DFT results

r²SCAN+U predicts that CaMn2P4O14 [P1, no. 1] (remark: without LO-TO splitting) has a highest zone-center phonon frequency of 1260 cm-1.